Cu3Ge (space group I4/mmm) was studied in r2SCAN, where its hyperbolic window width equals 0.00 eV and its mean imaginary dielectric constant ε₂ due to interband transitions at wavelengths of 800 to 2500 nm equals 41.